DFT results

## ordered Sr0.75Ca0.25Al2 (space group Cm), neutral V_Sr (next to 12 Al, 3 Ca and 1 Sr), 36-atom cell, from the pure elements
PET-OMAD-S (machine-learned potential) results
defect formation energy: 1.97 eV